Computed values

* strontium thorium tin arsenide (Sr₄Th₃Sn₂As₈) (P-3m1): HSEsol E_form -1.3 eV atom⁻¹
* Ti₄BN₂ (Cmcm): r²SCAN+rVV10 E_form -1.5 eV atom⁻¹
* MgGa2SiN4 (I-42m): r2SCAN E_form -1.0 eV atom⁻¹
* silver tungsten nitride (AgW₄N₆) (Pmm2): r2SCAN E_form -0.3 eV atom⁻¹
* fcc Co: r2SCAN E_form 0.0 eV atom⁻¹; vs measured: formation enthalpy 0.11 kcal/mol, or 0.00477 eV/atom (β, fcc, 298 K, relative to hexagonal α-Co)
* potassium scandium telluride (KSc₃Te₄) (R-3m): r²SCAN+rVV10 E_form -1.4 eV atom⁻¹
* strontium lanthanum germanide (Sr₂La₃Ge₃) (P6₃/mcm): r²SCAN+rVV10 E_form -0.8 eV atom⁻¹
* MgCu3 (R-3m): r2SCAN E_form -0.1 eV atom⁻¹
* Sr2MnTiO6 (P63/mmc): r2SCAN E_form -3.1 eV atom⁻¹
* zirconium arsenide (Zr₂As) (P4/nmm): r²SCAN+rVV10 E_form -1.0 eV atom⁻¹
* HfTa2Co2CuInSn2 (Imm2): r2SCAN E_form -0.2 eV atom⁻¹
* C (Immm): r²SCAN+rVV10 E_form 0.4 eV atom⁻¹; vs measured: C (diamond, Fd-3m): formation enthalpy 1.897 kJ/mol (298 K, relative to graphite)
* FeAsO₄·H₂O (C2/c): r²SCAN+U E_form -1.4 eV atom⁻¹
* ilmenite-type TlSbO₃: r²SCAN+rVV10 E_form -1.4 eV atom⁻¹
* CaPbB₂O₆ (R-3): r2SCAN E_form -2.4 eV atom⁻¹
* Ba-Pd compound Ba₃Pd₂ (P6₃/mmc): PBEsol E_form -0.4 eV atom⁻¹
* hafnium arsenide (Hf₅As₄) (I4/m): r2SCAN E_form -0.9 eV atom⁻¹
* cesium rubidium tin iodide (CsRbSn₂I₆) (Pmc2₁): r2SCAN E_form -1.0 eV atom⁻¹
* iridium zinc antimonide (Ir₂Zn₂Sb) (Pcca): r2SCAN E_form -0.1 eV atom⁻¹
* zinc beryllium tin telluride (Zn₇Be₂₄SnTe₃₂) (P-43m): r²SCANh E_form -0.5 eV atom⁻¹
* Li-Rh-Al compound LiRhAl₂ (Fm-3m): r2SCAN E_form -0.7 eV atom⁻¹
* lithium cobalt nitride (Li₅CoN₃) (C222₁): r2SCAN E_form -0.4 eV atom⁻¹
* Zn₅OS₄ (Cmc2₁): r2SCAN E_form -1.1 eV atom⁻¹
* magnesium nickel rhodium silicide (Mg₆Ni₁₃Rh₃Si₇) (R3m): r2SCAN E_form -0.6 eV atom⁻¹
* cerium thorium iron silicide (CeTh₃Fe₄Si₄) (P4mm): r2SCAN E_form -0.5 eV atom⁻¹
* barium strontium antimonide (BaSrSb) (I4/mmm): r²SCAN+rVV10 E_form -1.1 eV atom⁻¹
* AlLi₅H₂F₆ (P4₃32): PBE0 E_form -2.5 eV atom⁻¹
* Co2SnGe (P21/c): r2SCAN E_form 0.0 eV atom⁻¹
* CaSnN2 (Fdd2): r²SCAN+rVV10 E_form -0.6 eV atom⁻¹
* Mo8AlSi15 (P4mm): r2SCAN E_form -0.5 eV atom⁻¹
* YSbTe (P4/nmm): r2SCAN E_form -1.3 eV atom⁻¹
* Fe-Ru-Os compound Fe₃RuOs₄ (Amm2): r2SCAN E_form 0.1 eV atom⁻¹